First-principles data

Formula, System, Theory, Remark, Result
"CoSi₂ (fluorite, C1), Σ11 (113)[1-10] symmetric tilt GB, Ti on Si site", "substituting on the most open Si site, one solute atom per 0.94 nm²", r2SCAN, not checked against measurements, segregation energy from a substitutional site in bulk CoSi2 (negative if bound) 0.00 eV
W replacing Si at the coincidence-lattice interface between Si-terminated CoSi₂(111) and β-Si₃N₄(0001), "one solute atom per 0.49 nm², matched at 4:1 surface cells, rotated by 0°, Si3N4 strained by -1.2% and -1.2%", r2SCAN, "not checked against measurements; an idealized interface, with no sites tried inside the Si3N4", segregation energy from a substitutional site in bulk CoSi2 (negative if bound) (most stable site) -0.13 eV
P substituting for Co at the coincidence interface of Si-terminated CoSi2(111) with Ta-terminated WC-type TaN(0001), "substituting on the most open Co site, one solute atom per 0.86 nm², matched at 7:12 surface cells, rotated by 10.9°, TaN strained by -2.2% and -2.2%", r2SCAN, "not checked against measurements; an idealized interface, with no sites tried inside the TaN", segregation energy from a substitutional site in bulk CoSi2 (negative if bound) -0.04 eV
Al substituting for Co at the coincidence interface of Si-terminated CoSi2(111) with Ti(0001), "one solute atom per 0.86 nm², matched at 7:12 surface cells, rotated by 10.9°, Ti strained by -2.2% and -2.2%", PBEsol, "not checked against measurements; an idealized interface, with no sites tried inside the Ti; the partner has distorted; the interface was relaxed in a higher electronic state", segregation energy from a substitutional site in bulk CoSi2 (negative if bound) (most stable site) -0.68 eV